Q: What does evGW@r2SCAN give for AlGa3NAs3 [Pmm2]?
A: The calculated energy band gap is 0.92 eV.

Task: estimate the DFT-PBEsol result for Au3Si [Pmmm].
Answer: volume per atom 16.7 Å3/atom

Q: What does PET-OMat-S (machine-learned potential) give for spinel Ni2GeO4 ((001) biaxial strain, ε_∥ = +2%, ε_⊥ = 0) (remark: without LO-TO splitting)?
A: The highest phonon wavenumber at q = 0 (without LO–TO splitting) is 667 cm^-1.

Q: What does PBEsol+DMFT give for Co2ZnSn [Fm-3m] (+2.4% biaxial strain in the (110) plane)?
A: The largest screened d-shell local moment in the paramagnetic phase is 0.305 μB, the max. instantaneous d moment is 1.373 μB and the mass enhancement factor is 1.715.

Task: estimate the DFT-PBEsol result for SnTaSe2 [P-6m2] (ε_[1-100] = -0.75%, uniaxial).
Answer: electronic DOS in a window of about ±0.2 eV centered on the Fermi energy 0.400 states/eV per atom, Fermi velocity averaged over the Fermi surface 5.148 10⁵ m/s, strain energy 0.487 meV per atom and stress along the uniaxial loading direction (positive for tension) -0.928 GPa

Q: What does DFT-PBEsol give for GaInZr6 [Pm-3] (remark: without LO-TO splitting)?
A: The highest phonon wavenumber at q = 0 (without LO–TO splitting) is 242 cm^-1.

Task: estimate the HSE12s result for PdLiP [F-43m].
Answer: electronic DOS in a window of about ±0.2 eV centered on the Fermi energy 0.432 states/eV per atom and Fermi velocity averaged over the Fermi surface 8.719 10⁵ m/s

Task: estimate the r2SCAN+SOC result for HgPbTe2 [Pmn2_1] (at 1 gigapascals).
Answer: calculated energy band gap 0.24 eV

Q: What does hybrid DFT (HSE06) give for InZn3LaSr [P3m1]?
A: The heat of formation is -0.40 eV atom⁻¹.

Task: estimate the HISS result for Sn3Ga3Au2CuZr3 [P-1].
Answer: calculated energy band gap 0.00 eV

Q: What does DFT (r2SCAN) give for AuMgSb [F-43m] (using the MgPtSb cell parameters)?
A: The mean distance to the closest neighbouring atom is 2.725 angstrom and the average distance from the Au site to its 8 nearest neighbors is 2.725 angstrom.

Q: What does DFT (r2SCAN) give for Ag2Mg2Ca [I4/mmm] ((100) in-plane biaxial strain of +1%) (remark: doubtful: the k-mesh, or the interpolation on it, may be too coarse)?
A: The ε_⊥ (normal to the (100) plane) is -1.274 %.

Q: What does DFT-PBEsol give for NaHClBr [Cm] ((100) in-plane biaxial strain of -0.75%)?
A: The volume per atom is 25.5 Å3/atom.

Q: What does hybrid DFT (HSE06) give for PbSrTeO6 [P312]?
A: The calculated energy band gap is 3.36 eV.

Q: What does DFT (r2SCAN) give for CaCu2 [Imma] (on the lattice of CaAu2) (remark: without LO-TO splitting)?
A: The highest phonon wavenumber at q = 0 (without LO–TO splitting) is 181 cm^-1.

Q: What does DFT (LDA) give for GaSeF [R3m] (at 6 gigapascals)?
A: The calculated energy band gap is 2.55 eV.

Task: estimate the DFT-PBEsol result for Sc2FeRuIn2 [Amm2] (+1.2% uniaxial strain along [100]) (remark: without LO-TO splitting).
Answer: highest phonon wavenumber at q = 0 (without LO–TO splitting) 281 cm^-1

Task: estimate the rVV10 result for Ga7InSe6S2 [P3m1] (at 0.5 gigapascals).
Answer: volume per atom 25.0 Å3/atom

Task: estimate the RPA@r2SCAN result for Ta5W [Cmmm].
Answer: heat of formation -0.01 eV atom⁻¹

Q: What does PBEsol+SOC give for GaIrRuTi [F-43m]?
A: The electronic DOS in a window of about ±0.2 eV centered on the Fermi energy is 0.125 states/eV per atom.

Q: What does HISS give for Al3BN3P [P3m1]?
A: The calculated energy band gap is 2.79 eV.

Task: estimate the DFT (LDA) result for GeSnO4 [P2/c].
Answer: volume per atom 10.3 Å3/atom

Q: What does BEEF-vdW give for CsAlF4 [P4/mmm] (remark: without LO-TO splitting)?
A: The highest phonon wavenumber at q = 0 (without LO–TO splitting) is 660 cm^-1.

Q: What does DFT (LDA) give for AlZr2B6 [R-3m]?
A: The calculated energy band gap is 0.00 eV.